When Nb₅C₂ (space group C2/c) is calculated with DFT-PBEsol (remark: without LO-TO splitting), the highest zone-center phonon is 675 cm⁻¹.

We ran rigid-ion Morse (force field) on CaZrO₃ (space group Cmcm) (remark: without LO-TO splitting) and found that its highest zone-center phonon is 845 cm⁻¹.